First-principles data

We ran HSE06 on vanadium (V, which isn't a vacancy) on B's site in Al7BN8 (space group Cm) (an ordered alloy) and found that its closest vanadium–nitrogen distance, charge state +2 is 1.80 Å, its V dopant offset from the lattice site at q = +2 is 0.09 Å, its closest vanadium–nitrogen distance, charge state +1 is 1.87 Å, its V dopant offset from the lattice site at q = +1 is 0.13 Å, its closest vanadium–nitrogen distance, charge state 0 is 1.98 Å and its V dopant offset from the lattice site at q = 0 is 0.16 Å.